{"compound": "unsupported 8-cation-layer (110) slab cleaved from ferroelectric o-HfO2 (Pca21)", "system": "polar axis ∥ c, 1 (3 O → 2 N)/36 Å² per face", "method": "r2SCAN+rVV10", "remark": "not checked against measurements", "layer-resolved ECoN averaged over both slab faces, cation layer 1 from the surface": 4.9, "layer-resolved ECoN averaged over both slab faces, cation layer 2 from the surface": 6.1, "layer-resolved ECoN averaged over both slab faces, cation layer 3 from the surface": 6.8, "layer-resolved ECoN averaged over both slab faces, cation layer 4 from the surface": 6.6}
{"compound": "unsupported 8-cation-layer (011) slab cleaved from ferroelectric o-Hf0.5Zr0.5O2 (Pca21)", "system": "polar axis [001], Hf planes alternating with Zr planes, adsorbed F⁻ (positive face) and H⁺ (negative face), each at a coverage of 1 per 37 Å²", "method": "r2SCAN+rVV10", "remark": "not checked against measurements", "layer-resolved ECoN, cation layer 1 from the positive (P+) polar surface": 5.5, "layer-resolved ECoN, cation layer 2 from the positive (P+) polar surface": 6.5, "layer-resolved ECoN, cation layer 3 from the positive (P+) polar surface": 6.8, "layer-resolved ECoN, cation layer 4 from the positive (P+) polar surface": 6.7, "layer-resolved ECoN, cation layer 5 from the positive (P+) polar surface": 6.7, "layer-resolved ECoN, cation layer 6 from the positive (P+) polar surface": 6.7}
{"compound": "free-standing (100) slab of antipolar orthorhombic (Pbca) ZrO2 with 6 cation layers", "system": "Miller indices referred to a 10.1 × 5.3 × 5.1 Å cell, clean surface", "method": "r2SCAN+rVV10", "remark": "not checked against measurements", "layer-resolved ECoN averaged over both slab faces, cation layer 1 from the surface": 5.4, "layer-resolved ECoN averaged over both slab faces, cation layer 2 from the surface": 6.8, "layer-resolved ECoN averaged over both slab faces, cation layer 3 from the surface": 6.9}
{"compound": "a free-standing (101) film of 6 cation layers cut from anatase (I41/amd) TiO2", "system": "bare", "method": "r2SCAN+rVV10", "remark": "not checked against measurements", "layer-resolved ECoN averaged over both slab faces, cation layer 1 from the surface": 5.1, "layer-resolved ECoN averaged over both slab faces, cation layer 2 from the surface": 5.9, "layer-resolved ECoN averaged over both slab faces, cation layer 3 from the surface": 6.0}